DFT results

1. Nb₁₀Si₆C (P3̄1m), neutral Si_Nb center (site 1 of 3), simulation box of 34 atoms: HSE12 electronic density of states near the Fermi level (within about 0.4 eV) 0.332 states/eV per atom
2. CsUTiTe₅ (Pmma): PET-OMat-S (machine-learned potential) average volume per atom 35.4 A^3/atom